Computed values

When Zr(NMe2)4 adsorbed on fluorinated bixbyite Y2O3(111), with 3.1 bridging F per nm² (adsorbed without dissociation, 0.52/nm²) is calculated with r2SCAN+rVV10, the Bader charge on the adsorbate (net, positive for electron loss) is -0.05 e and the change in vacuum level on adsorption is -0.12 eV. When Mg+V co-substituted rocksalt AlN (cation-site fractions: 8.33% Mg, 4.17% V) (0 GPa, Al42Mg4V2N48 quasirandom supercell, single configuration) is calculated with r2SCAN+rVV10, the volume per cation is 16.77 Å3. When the gas-phase ligand exchange Sc(Me-amd)Cp2 + Si2H6 → ScHCp2 + CH3NC(CH3)N(CH3)SiH2SiH3 (Me-amd: N,N'-dimethylacetamidinate) is calculated with r2SCAN-D4//ωB97X-D3(BJ) (remark: not checked against measurements), the singlet TS enthalpy at 298 K with respect to the isolated reactants (step 1 of 2) is 48.2 kJ/mol. When a recoiling B atom in BN (hexagonal BN structure, bonded to 3 N, 192-atom cell at 0 K, at r2SCAN+rVV10's lattice, kicked about 3° off [0001], 88° from pointing at a bonded neighbour, on a line that passes 0.2 Å from the N atom 3.2 Å ahead, one trajectory after a recoil of 39.1 eV) is calculated with r2SCAN molecular dynamics, the PKA displacement at t = 2.13 fs is 0.56 Å, the PKA displacement at t = 2.99 fs is 0.77 Å, the PKA displacement at t = 4.76 fs is 1.20 Å, the PKA displacement at t = 7.14 fs is 1.73 Å, the PKA displacement at t = 10.31 fs is 2.31 Å and the PKA displacement at t = 15.24 fs is 2.37 Å. When palladium substituting for nickel (PdNi) in Ni3Si (Pm-3m, cubic) is calculated with r2SCAN, the Pd Bader charge is -0.58 e, the μ(Pd) is 0.01 Bohr magnetons, the relaxation volume ΔV_rel is 5.5 Å3, the minimum Pd-Ni distance is 2.51 Å and the minimum Pd-Si distance is 2.51 Å. We ran DD-PBE0 on HSE06 geometries on vanadium substituting for gallium in monoclinic Ga2O3 (charge +1, spin 1/2, on the Ga site with 6 O at a mean 2.00 Å, about Cs symmetry, nucleus: Ga with 6 O at 1.92 to 2.15 Å, 3.15 Å from the atom with the most spin, mean of 2 alike) (remark: the isotropic part lacks core polarization) and found that its Fermi contact term for ⁶⁹Ga is 5.22 MHz and its ⁶⁹Ga anisotropic hyperfine parameter b (A∥ = a + 2b) is 0.59 MHz. When a pair made of an interstitial hydrogen atom and fluorine substituting for oxygen (H_i–F_O) in ordered Hf0.5Zr0.5O2 (Pc, monoclinic) (on the O sublattice with 1 Hf and 2 Zr neighbours, average bond length 2.11 Å, total magnetization 0 μB for q = 0 and 1 μB for q = -1) is calculated with r2SCAN + one-dimensional multiphonon theory with HSE06 coupling (remark: one charge is never the lowest (negative U); from an extrapolated curve; such values missed their lab check badly, and real capture can be far faster), the σn (direct multiphonon, 300 K, q = 0) is 1.3e-16 cm². We ran HSE06 on a pair made of hafnium substituting for aluminum and hafnium substituting for aluminum (HfAl–HfAl) in AlN (charge -1, spin 1/2, about Cs symmetry, nucleus: Al with 4 N at 1.86 to 1.90 Å, 3.3 Å from the atom with the most spin, mean of 2 alike) (remark: the isotropic part lacks core polarization) and found that its smallest-magnitude principal component of A(²⁷Al) is 15.7 MHz, its aluminum-27 A-tensor principal value ranked second by magnitude is 15.9 MHz and its aluminum-27 A-tensor principal value with the largest magnitude is 19.7 MHz. We ran PBE0-D3(BJ)/SMD//B3LYP-D4 on the breaking of the Si-N bond by OH⁻(aq) in SiN_x modeled as the cluster SiF3-NHSiH3 (4 additional explicit waters, etchant concentration 1 mol/L, associative mechanism, alternative to the lowest-energy path located) (remark: this method missed its lab check; ωB97M-V's Si-N barriers are far below those from measured etch rates) and found that its activation free energy at 25 °C (largest rise from the reactants or any earlier minimum) is 50.1 kJ/mol. When ferroelectric orthorhombic (Pca2_1) Hf0.5Zr0.5O2(001) sandwiched between RuAl(110) electrodes under short-circuit conditions (8 cation planes thick, ordered alloy, CsCl-type RuAl strained to fit the film, abrupt single-domain model, polarization counted from cubic fluorite, with 1/2 O removed and 1/2 N added for each outermost cation at its top interface, polarized away from the top interface) is calculated with r2SCAN+rVV10 (remark: the same calculation in HSE06 missed its lab check), the EC − EF at the interface that the polarisation points away from is 1.64 eV, the electron barrier Φe at the interface with positive bound polarization charge is 1.65 eV, the EF − EV at the interface that the polarisation points away from is 2.97 eV and the hole Schottky barrier height with polarization pointing toward the interface is 2.96 eV. When a pair made of nitrogen substituting for oxygen and fluorine substituting for oxygen (NO–FO) in polar orthorhombic HfO2 (Pca2_1, orthorhombic) (charge -1, spin 1/2, on the O site with 3 Hf at a mean 2.10 Å and the O site with 4 Hf at a mean 2.18 Å, about C1 symmetry, nucleus: N with 4 Hf at 2.09 to 2.20 Å, part of the defect, 4.64 Å from the atom with the most spin) is calculated with r2SCAN on HSE06 geometries (remark: this charge is never the stable one; the electron may be partly the host's own; in a test radical the isotropic part was over 25% off the all-electron value), the ¹⁴N isotropic hyperfine coupling constant is -0.03 MHz and the nitrogen-14 anisotropic hyperfine parameter (A∥ − a)/2 is 0.03 MHz. When the gas-phase dissociative electron attachment e⁻ + AsCl2(NHtBu) → AsCl2 + NHtBu⁻ is calculated with CCSD(T)//ωB97X-D3(BJ) (remark: not checked against measurements), the thermodynamic threshold (T = 0 K) is 2.07 eV. We ran r2SCAN+rVV10 on the reaction GeH2(g) + Cl* → GeH2Cl* (insertion in a surface bond) at a surface Sn atom next to Ge on Cl-covered Ge(001)-2×1 (2.56 nm² cell) (remark: not checked against measurements; no saddle was found; the barrier from the intact adsorbed state is unknown) and found that its activation energy from the start of the reaction path is 0.00 eV. We ran r2SCAN on one P atom captured by the N monovacancy in AlTiN2 (I4_1/amd, tetragonal) (P adjacent to 3 Al and 3 Ti) and found that its lowest of the three local vibrational mode energies of P (host atoms fixed) is 55 meV, its ħω_2 of P in the frozen host (ω1 ≤ ω2 ≤ ω3) is 61 meV and its vibrational quantum hν of P in a rigid host (stiffest of three modes) is 65 meV. We ran r2SCAN on HSE06 geometries on Hf on Ga's site in zinc-blende GaP (F-43m) (charge 0, spin 1/2, about D2 symmetry, nucleus: Ga with 4 P at 2.35 to 2.36 Å, 3.9 Å from the atom with the most spin, mean of 4 alike, the lower in isotropic coupling's size of 2 such) and found that its Voronoi atomic spin population ρ is 0.006 electrons. We ran PBEsol on the band of the umbrella of CH3 bonded to Ga (2 modes per cell) at the reacting site after the step Hf-O-H* + GaMe3 → Hf-O-GaMe2* + CH4 (earlier: HfCl4 binds at O-H and loses Cl as HCl, then H2O replaces the grafted group's Cl with OH, releasing HCl (three times)) on hydroxylated α-cristobalite SiO2(101) (single silanols, 4.9 OH/nm²) (cell area 1.6 nm²) (remark: not checked against measurements; the product may have lower forms) and found that its integrated IR absorption intensity per cell, polarised along the surface normal is 6.8 km/mol. When the reaction CH3CH2OH* → CH3CHOH* + H* on Mo(110) precovered with 2.9 (CH3)3CN per nm² (1.75 nm² cell) is calculated with rev-vdW-DF2, the carbon-hydrogen distance in the activated complex (bond being broken) is 1.51 Å, the rigid-slab imaginary frequency at the first-order saddle point, given as a positive number is 1128 cm^-1, the net charge on the adsorbate at the saddle point (Bader partitioning) is -0.40 e and the zero-point energy correction to the forward activation energy is -0.17 eV. When the reaction Ru(acac)2(CO)2* → Ru(acac)2(CO)* + CO* on Al-terminated RuAl(100) precovered with 2.5 CH3 per nm² (1.61 nm² cell, acac: acetylacetonate) is calculated with optB88-vdW//rev-vdW-DF2 (remark: the same calculation in rev-vdW-DF2 missed its lab check on clean surfaces' barriers), the reaction barrier measured from the adsorbed reactant is 0.85 eV. When cobalt substituting for titanium (CoTi) in anatase TiO2 (I4_1/amd, tetragonal) (total magnetic moment 2 μB for q = +1 and 1 μB for q = 0) is calculated with DD-r2SCAN (remark: the same atoms are lower as another defect; a lower electronic state was found; such values missed their lab check), the Franck–Condon shift dFC in charge state +1, from the geometry of charge state 0 is 0.97 eV, the Huang–Rhys S of the final charge state +1 after a vertical transition at the geometry of charge state 0 is 24, the 1D effective phonon energy ħΩ, charge +1, +1/0 CCD is 34 meV, the Franck–Condon shift dFC in charge state 0, from the geometry of charge state +1 is 1.28 eV, the Huang–Rhys S of the final charge state 0 after a vertical transition at the geometry of charge state +1 is 25 and the 1D effective phonon energy ħΩ, charge 0, +1/0 CCD is 45 meV. When the ligand transfer F* + SiHCl(CH3)2 → Cl* + SiHF(CH3)2, which hands Cl to a top In atom (originally bonded to 6 F) on InF3 (01-12) surface (1.17 nm² surface cell) is calculated with RPBE//r2SCAN+rVV10 (remark: not checked against measurements), the energy of the deepest minimum found relative to the separated reactants is -0.26 eV and the ΔE_rxn from the most strongly bound state found to the separated products is -0.28 eV. When wurtzite-structure AlN containing 16.7 at.% zinc and 16.7 at.% titanium relative to total cations (ε = +3% (biaxial), (0001) film, Al32Zn8Ti8N48 SQS supercell, collective wurtzite-to-wurtzite inversion via the layered-hexagonal geometry) is calculated with HSE06 on r2SCAN+rVV10 geometries (remark: not checked against measurements), the polarization reversal barrier is 148.5 meV per formula unit. We ran LDA on perovskite SrZrO3 with 2 Er for Zr and 1 O vacancy in 8 formula units (lowest arrangement found, stress-free, space group Pm, pseudocubic axes a ≤ b ≤ c, single domain at 0 K and fixed strain) (remark: not checked against measurements; the cell is polar, so this may be a frozen ferroelectric's response) and found that its εr along a between E = −1 and +1 MV/cm is 35.5, its ΔPa at E = 1 MV/cm is 3.06 μC cm⁻² and its a-axis stored energy density U at 1 MV/cm is 1.52 J/cm³. When the reaction Y(acac)* + 2 F* → YF2(acac)(g) at the added Y atom (originally bonded to 6 F) on YF3(010) with one added YF3 unit (1.66 nm² cell) is calculated with RPBE//r2SCAN+rVV10 (remark: not checked against measurements), the E_des of the etch product is 1.27 eV. We ran HSE06 on r2SCAN+rVV10 geometries on P21/c-phase ZrO2 with 3.12% of the cation sites taken by Al and 1.56% of the anion sites taken by H (0 GPa, Zr31AlO63H quasirandom supercell, single configuration) (remark: not checked against measurements) and found that its highest occupied energy level vs. that of the polar Pca2_1 polymorph, aligned on the anions is 0.11 eV and its lowest unoccupied level relative to that of the polar Pca21 phase, aligned at the anions is -0.12 eV.